Li2CaHf2N4 [R-3m], (0001) surface; r2SCAN+rVV10; semi-local DFT ionization potential (IP): 2.33 eV; χ (semilocal DFT): 0.93 eV
KSrBi(BO3)2 (11-2) surface [P21/m, no. 11], against: Si; r2SCAN+rVV10; semi-local DFT ionization potential (IP): 4.74 eV; χ (semilocal DFT): 1.42 eV